Simulation summary

1. Cd1 Hg2 Te3 [No. 44]: DFT (r2SCAN) calculated Kane parameter Ep for the transition across the lowest direct bandgap 11.75 eV
2. ordered Sc₀.₅Ga₀.₅N [No. 33]: DFT (r2SCAN) calculated Kane parameter Ep for the transition across the lowest direct bandgap 0.00 eV
3. Ba2 Sb2 Zn1 [No. 72]: r²SCAN+rVV10 calculated Kane parameter Ep for the transition across the lowest direct bandgap 0.00 eV
4. Al2 Ge1 Se1 [No. 122], gap: HSE06, wavelength: 589, thickness: 500: r²SCAN+rVV10 calculated Kane parameter Ep for the transition across the lowest direct bandgap 0.08 eV